Computed values

Within DFT-r2SCAN, LiGaTeS (space group Cc, #9) is found to have a calculated band gap of 2.59 eV.